Computed values

[r2SCAN] Ti2VGa (space group P4/mmm): electrons per atom (filled shells, Ga 4p) = 2.6, band centre from the Fermi level (filled shells, Ga 4p) = -2.77 eV
[r²SCAN+U] NiFe(BO₃)₂ (space group R3̄): electrons per atom (filled shells, O 2p) = 5.0, band centre from the Fermi level (filled shells, O 2p) = -3.60 eV
[r2SCAN] La₂Cu₂Al (space group P4/mbm): electrons per atom (filled shells, La 5d) = 2.3, band centre from the Fermi level (filled shells, La 5d) = -2.09 eV, electrons per atom (filled shells, La 4f) = 0.2, band centre from the Fermi level (filled shells, La 4f) = -1.48 eV, electrons per atom (filled shells, Cu 3d) = 9.7, band centre from the Fermi level (filled shells, Cu 3d) = -3.35 eV
[r2SCAN] CaRh₆Sn₆ (space group Immm): electrons per atom (filled shells, Rh 4d) = 8.4, band centre from the Fermi level (filled shells, Rh 4d) = -2.53 eV, electrons per atom (filled shells, Sn 5s) = 1.4, band centre from the Fermi level (filled shells, Sn 5s) = -7.86 eV, electrons per atom (filled shells, Sn 5p) = 2.6, band centre from the Fermi level (filled shells, Sn 5p) = -3.56 eV
[r²SCAN+rVV10] PtSeS (space group C2/m): electrons per atom (filled shells, Pt 5d) = 8.3, band centre from the valence band top (filled shells, Pt 5d) = -4.02 eV, electrons per atom (filled shells, Se 4p) = 4.3, band centre from the valence band top (filled shells, Se 4p) = -3.22 eV, electrons per atom (filled shells, S 3p) = 4.4, band centre from the valence band top (filled shells, S 3p) = -3.52 eV
[r2SCAN] CsLu(SeO₄)₂ (space group P3̄): electrons per atom (filled shells, Cs 5p) = 6.0, band centre from the valence band top (filled shells, Cs 5p) = -5.11 eV, electrons per atom (filled shells, Lu 5d) = 1.2, band centre from the valence band top (filled shells, Lu 5d) = -3.12 eV, electrons per atom (filled shells, Lu 4f) = 14, band centre from the valence band top (filled shells, Lu 4f) = -1.40 eV
[r2SCAN] La₂Ga₂Si (space group C2/m): electrons per atom (filled shells, Ga 4p) = 2.1, band centre from the Fermi level (filled shells, Ga 4p) = -2.26 eV, electrons per atom (filled shells, Si 3p) = 2.8, band centre from the Fermi level (filled shells, Si 3p) = -2.95 eV
[r²SCAN+rVV10] Cs₂CuCdBr₅ (space group Cmc2₁): electrons per atom (filled shells, Cs 5p) = 6.0, band centre from the valence band top (filled shells, Cs 5p) = -8.43 eV, electrons per atom (filled shells, Cu 3d) = 9.9, band centre from the valence band top (filled shells, Cu 3d) = -0.64 eV, electrons per atom (filled shells, Cd 4d) = 10, band centre from the valence band top (filled shells, Cd 4d) = -9.01 eV
[r2SCAN] ScHf₂Zr₄Ti (space group P4/mmm): electrons per atom (filled shells, Sc 3d) = 1.7, band centre from the Fermi level (filled shells, Sc 3d) = -1.26 eV, electrons per atom (filled shells, Hf 5d) = 3.1, band centre from the Fermi level (filled shells, Hf 5d) = -1.39 eV, electrons per atom (filled shells, Zr 4d) = 3.2, band centre from the Fermi level (filled shells, Zr 4d) = -1.39 eV
[r2SCAN] SrGa₃CmO₇ (space group Cmm2): electrons per atom (filled shells, Cm 5f) = 7.1, band centre from the valence band top (filled shells, Cm 5f) = -0.71 eV, electrons per atom (filled shells, O 2p) = 5.0, band centre from the valence band top (filled shells, O 2p) = -2.21 eV
[r²SCAN+U] MnW3(PO4)6 (space group R3): electrons per atom (filled shells, O 2p) = 5.0, band centre from the valence band top (filled shells, O 2p) = -5.14 eV
[r²SCAN+rVV10] K₅Pa₃Te₈ (space group R3̄m): electrons per atom (filled shells, K 3p) = 6.0, band centre from the valence band top (filled shells, K 3p) = -14.84 eV, electrons per atom (filled shells, Pa 6d) = 2.4, electrons per atom (filled shells, Pa 5f) = 1.9, band centre from the valence band top (filled shells, Pa 5f) = -0.86 eV, electrons per atom (filled shells, Te 5s) = 1.7
[r2SCAN] LiCdInF₆ (space group P4₂nm): electrons per atom (filled shells, Cd 4d) = 10, band centre from the valence band top (filled shells, Cd 4d) = -4.50 eV, electrons per atom (filled shells, In 5s) = 0.4, band centre from the valence band top (filled shells, In 5s) = -4.21 eV, electrons per atom (filled shells, In 5p) = 0.5, band centre from the valence band top (filled shells, In 5p) = -2.54 eV
[r2SCAN] La₂Ni₄AgAs₃ (space group P4̄m2): electrons per atom (filled shells, La 5d) = 2.3, band centre from the Fermi level (filled shells, La 5d) = -2.89 eV, electrons per atom (filled shells, La 4f) = 0.2, band centre from the Fermi level (filled shells, La 4f) = -1.96 eV, electrons per atom (filled shells, Ni 3d) = 8.9, band centre from the Fermi level (filled shells, Ni 3d) = -1.75 eV
[r2SCAN] CaRuGe₃ (space group I4mm): electrons per atom (filled shells, Ru 4d) = 7.6, band centre from the Fermi level (filled shells, Ru 4d) = -2.40 eV, electrons per atom (filled shells, Ge 4s) = 1.5, band centre from the Fermi level (filled shells, Ge 4s) = -8.40 eV, electrons per atom (filled shells, Ge 4p) = 2.8, band centre from the Fermi level (filled shells, Ge 4p) = -3.18 eV
[r2SCAN] CsInGe (space group P4/nmm): electrons per atom (filled shells, Ge 4s) = 1.5, band centre from the Fermi level (filled shells, Ge 4s) = -7.54 eV, electrons per atom (filled shells, Ge 4p) = 3.2, band centre from the Fermi level (filled shells, Ge 4p) = -1.93 eV
[r2SCAN] Ca₂Pt₃O₈ (space group R3̄m): electrons per atom (filled shells, Pt 5d) = 7.6, band centre from the valence band top (filled shells, Pt 5d) = -4.02 eV, electrons per atom (filled shells, O 2p) = 5.0, band centre from the valence band top (filled shells, O 2p) = -3.94 eV
[r2SCAN] Sr3Zn3Si2 (space group Cmcm): electrons per atom (filled shells, Zn 3d) = 10, band centre from the Fermi level (filled shells, Zn 3d) = -7.36 eV, electrons per atom (filled shells, Si 3p) = 4.2, band centre from the Fermi level (filled shells, Si 3p) = -1.98 eV
[r²SCAN+U] inverse spinel NiGa₂O₄ (space group Imma): electrons per atom (filled shells, Ni 3d) = 8.2, band centre from the valence band top (filled shells, Ni 3d) = -2.58 eV, electrons per atom (filled shells, Ga 4s) = 0.5, band centre from the valence band top (filled shells, Ga 4s) = -6.70 eV, electrons per atom (filled shells, Ga 4p) = 0.7, band centre from the valence band top (filled shells, Ga 4p) = -4.69 eV
[r2SCAN] MgAu₃Zn₂ (space group P4/mmm): electrons per atom (filled shells, Au 5d) = 9.8, band centre from the Fermi level (filled shells, Au 5d) = -5.11 eV, electrons per atom (filled shells, Zn 3d) = 10, band centre from the Fermi level (filled shells, Zn 3d) = -7.91 eV
[r2SCAN] Sr2Pt6GeSi (space group C2/m): electrons per atom (filled shells, Si 3p) = 2.9, band centre from the Fermi level (filled shells, Si 3p) = -4.31 eV
[r2SCAN] Rh2Ir (space group I4/mmm): electrons per atom (filled shells, Rh 4d) = 8.1, band centre from the Fermi level (filled shells, Rh 4d) = -3.21 eV, electrons per atom (filled shells, Ir 5d) = 7.8, band centre from the Fermi level (filled shells, Ir 5d) = -3.87 eV
[r2SCAN] La₅In₃O (space group I4/mcm): electrons per atom (filled shells, In 5p) = 2.3, band centre from the Fermi level (filled shells, In 5p) = -1.14 eV, electrons per atom (filled shells, O 2p) = 4.6, band centre from the Fermi level (filled shells, O 2p) = -5.20 eV
[r2SCAN] Nb₆Ru₅Cu (space group Immm): electrons per atom (filled shells, Nb 4d) = 4.1, band centre from the Fermi level (filled shells, Nb 4d) = -2.94 eV, electrons per atom (filled shells, Ru 4d) = 7.3, band centre from the Fermi level (filled shells, Ru 4d) = -3.11 eV, electrons per atom (filled shells, Cu 3d) = 9.6, band centre from the Fermi level (filled shells, Cu 3d) = -3.51 eV
[r2SCAN] CaLaAuSi₃ (space group Fmmm): electrons per atom (filled shells, Si 3p) = 3.2, band centre from the Fermi level (filled shells, Si 3p) = -3.42 eV
[r²SCAN+rVV10] TlInGa₂Br₈ (space group I4̄m2): electrons per atom (filled shells, Tl 6s) = 2.0, band centre from the valence band top (filled shells, Tl 6s) = -3.62 eV, electrons per atom (filled shells, Tl 6p) = 0.8, electrons per atom (filled shells, In 5s) = 1.9, band centre from the valence band top (filled shells, In 5s) = -1.93 eV, electrons per atom (filled shells, In 5p) = 0.8
[r2SCAN] Sr₂RhIr₃Ge₄ (space group P4̄m2): electrons per atom (filled shells, Rh 4d) = 8.5, band centre from the Fermi level (filled shells, Rh 4d) = -2.80 eV, electrons per atom (filled shells, Ir 5d) = 8.2, band centre from the Fermi level (filled shells, Ir 5d) = -2.94 eV, electrons per atom (filled shells, Ge 4s) = 1.5, band centre from the Fermi level (filled shells, Ge 4s) = -9.30 eV
[r2SCAN] SrIrTeO₆ (space group P312): electrons per atom (filled shells, Ir 5d) = 6.6, band centre from the valence band top (filled shells, Ir 5d) = -3.37 eV, electrons per atom (filled shells, Te 5s) = 0.8, band centre from the valence band top (filled shells, Te 5s) = -10.53 eV, electrons per atom (filled shells, Te 5p) = 1.3, band centre from the valence band top (filled shells, Te 5p) = -6.82 eV
[r2SCAN] DyPtGe (space group Pnma): electrons per atom (filled shells, Dy 5d) = 2.1, band centre from the Fermi level (filled shells, Dy 5d) = -2.94 eV, electrons per atom (filled shells, Pt 5d) = 8.9, band centre from the Fermi level (filled shells, Pt 5d) = -3.77 eV, electrons per atom (filled shells, Ge 4s) = 1.4, band centre from the Fermi level (filled shells, Ge 4s) = -9.15 eV
[r2SCAN] Sr3Au4 (space group R-3): electrons per atom (filled shells, Au 5d) = 9.9, band centre from the Fermi level (filled shells, Au 5d) = -4.61 eV
[r2SCAN] Re₆IrPd (space group P6̄m2): electrons per atom (filled shells, Re 5d) = 5.9, band centre from the Fermi level (filled shells, Re 5d) = -3.17 eV, electrons per atom (filled shells, Ir 5d) = 7.8, band centre from the Fermi level (filled shells, Ir 5d) = -3.47 eV, electrons per atom (filled shells, Pd 4d) = 9.0, band centre from the Fermi level (filled shells, Pd 4d) = -4.17 eV
[r2SCAN] CaBi₂O₄ (space group C2/m): electrons per atom (filled shells, Bi 6s) = 1.7, band centre from the valence band top (filled shells, Bi 6s) = -8.25 eV, electrons per atom (filled shells, Bi 6p) = 1.5, band centre from the valence band top (filled shells, Bi 6p) = -3.15 eV, electrons per atom (filled shells, O 2p) = 5.1, band centre from the valence band top (filled shells, O 2p) = -2.02 eV